Simulation summary

formula	case	functional	remark	result
the gas-phase dissociative electron attachment e⁻ + iPrNH2 → NHiPr⁻ + H	parent molecule: isopropylamine	PBE0-D3(BJ)//ωB97X-D3(BJ)	not checked against measurements	thermochemical threshold energy at 0 K 3.50 eV
hydroxylated (0001) surface of α-quartz SiO2 with 9.7 geminal Si-OH groups per nm²	etch step (*O)2SiF(OH) + HF(g) → (*O)2SiF2 + H2O(g) (HF replacing OH), supercell cross-section 1.44 nm²	rev-vdW-DF2//r²SCAN+rVV10	not checked against measurements	adsorption energy before reaction (negative if bound) -0.53 eV; reaction energy (from the separated reactants to the separated products) 0.13 eV; reaction energy (from the separated reactants to the adsorbed products, before desorption) -0.12 eV; desorption energy of the gaseous product 0.25 eV
gas-phase dissociative electron attachment e⁻ + GaEt2Cl → GaEtCl + C2H5⁻	-	PBE0-D3(BJ)//ωB97X-D3(BJ)	not checked against measurements	thermochemical threshold energy at 0 K 3.20 eV
single Fe atom on freestanding 1H-WS2 monolayer with one S vacancy in the top S layer	-	r²SCAN+rVV10	not checked against measurements	barrier to pass through the sheet from where it lands (from above) 4.18 eV; barrier to pass through the sheet from where it lands (from below) 2.41 eV